{"formula": "tetragonal InNi6Ti", "sg": "P4/mmm, #123", "xc": "SCAN", "remark": "doubtful: it includes the strain energy of another functional's geometry", "formation energy per atom [eV/atom]": -0.27}
{"formula": "rhombohedral Ga2In3Sb5", "sg": "R3m, #160", "xc": "PET-OMAD-S (machine-learned potential)", "formation energy per atom [eV/atom]": -0.08}
{"formula": "tetragonal RhFe2Ta", "sg": "I4/mmm, #139", "xc": "PBEsol", "formation energy per atom [eV/atom]": -0.15}
{"formula": "NbNiGe", "sg": "I4/mmm", "xc": "PET-OMat-S (machine-learned potential)", "formation energy per atom [eV/atom]": -0.44}
{"formula": "monoclinic FeCa2N2", "sg": "C2/m, #12", "xc": "r2SCAN", "remark": "not the ground state", "formation energy per atom [eV/atom]": -0.82}
{"formula": "VFe3Se4", "sg": "P-43m", "xc": "HSE06", "remark": "doubtful: it includes the strain energy of another functional's geometry", "formation energy per atom [eV/atom]": -0.63}
{"formula": "Ga4N3Sb", "sg": "Pm", "xc": "PBEsol", "formation energy per atom [eV/atom]": -0.11}
{"formula": "hexagonal Sr3Na3AsSb2", "sg": "P-62m, #189", "xc": "r2SCAN", "formation energy per atom [eV/atom]": -1.04}
{"formula": "Zn3Sb6Se2S", "sg": "Cm", "xc": "r2SCAN+D3(BJ)", "formation energy per atom [eV/atom]": -0.31}
{"formula": "NbTeS4", "sg": "C2/m", "xc": "LDA", "formation energy per atom [eV/atom]": -0.64}
{"formula": "WV2Si6", "sg": "C222", "xc": "PET-OMAD-S (machine-learned potential)", "formation energy per atom [eV/atom]": -0.54}
{"formula": "trigonal SnHf4S6Se4", "sg": "P3m1, #156", "xc": "r2SCAN+D3(BJ)-ATM", "formation energy per atom [eV/atom]": -1.51}
{"formula": "orthorhombic GaScTe3", "sg": "Cmc21, #36", "xc": "LDA", "remark": "doubtful: it includes the strain energy of another functional's geometry", "formation energy per atom [eV/atom]": -0.73}
{"formula": "hexagonal CsC8", "sg": "P6/mmm, #191", "xc": "r2SCAN+rVV10", "formation energy per atom [eV/atom]": -0.13, "expt.": "CsC8 (phase not stated): formation enthalpy = -20.2 kcal/mol (298 K)"}
{"formula": "monoclinic Al3InAsSb3", "sg": "Cm, #8", "xc": "PBEsol", "formation energy per atom [eV/atom]": -0.14}
{"formula": "hexagonal PdLaP", "sg": "P-6m2, #187", "xc": "PBEsol", "formation energy per atom [eV/atom]": -1.33}
{"formula": "orthorhombic SnCdPb2S4", "sg": "Pmm2, #25", "xc": "r2SCAN", "formation energy per atom [eV/atom]": -0.61}
{"formula": "GeSi3", "sg": "I-42d", "xc": "PBEsol", "formation energy per atom [eV/atom]": 0.01}
{"formula": "tetragonal Al4N2PAs", "sg": "I-42m, #121", "xc": "SG4", "formation energy per atom [eV/atom]": -0.59}
{"formula": "Mg2ScIn", "sg": "P4/mmm", "xc": "PET-OMAD-S (machine-learned potential)", "formation energy per atom [eV/atom]": -0.28}
{"formula": "MnCu2Al Heusler alloy", "sg": "Fm-3m", "xc": "TM", "formation energy per atom [eV/atom]": -0.14}
{"formula": "tetragonal CoSi2", "sg": "I4/mcm, #140", "xc": "RPA@r2SCAN", "formation energy per atom [eV/atom]": -0.19, "expt.": "CoSi2 (Fm-3m): formation enthalpy = -24.6 kcal/mol (298 K)"}
{"formula": "tetragonal Cs2Ca2SbBi", "sg": "P4mm, #99", "xc": "SevenNet-0 (machine-learned potential)", "remark": "doubtful: it relaxed to a cell whose proportions differ from the given one's by over 8%", "formation energy per atom [eV/atom]": -0.75}
{"formula": "monoclinic V2Cd2O7", "sg": "C2/m, #12", "xc": "PBEsol", "formation energy per atom [eV/atom]": -2.01}